Calculated properties

Li5Fe4Si6O20 [P1, #1] was studied in the RPA on the spins' coupling (on r2SCAN+U's orbitals), where its lead of parallel spins by the RPA equals -6 meV per magnetic atom.

Fe3Co4In [P4/mmm, #123] was studied in DFT (r2SCAN), where its bulk modulus equals 189 GPa.

Within DFT (r2SCAN), SrBiO2Cl [Cmcm, #63] is found to have a volume of 20 Å³ per atom.

Within r2SCAN+rVV10, Mg2Al2SiO5(OH)4 [P21, #4] is found to have a bulk modulus of 85 GPa.

Ta2GaN [P63/mmc] was studied in DFT (r2SCAN), where its volume equals 14 Å³ per atom.

Within DFT (r2SCAN), Ti2Mn4Al3 [P-3m1, #164] is found to have a formation energy of -0.3 eV per atom.

Within DFT (r2SCAN), LiNiSn [Pnma] is found to have a net magnetic moment of 0.0 μB per atom.

Within r2SCAN+DMFT at 600 K with a fixed double counting, paramagnetic, Fe3CoGa [Cm] is found to have a paramagnet's gap by DMFT of 0.0 eV, a largest instantaneous local moment along one axis by DMFT of 2.59 μB and a lasting local moment by DMFT of 2.28 μB.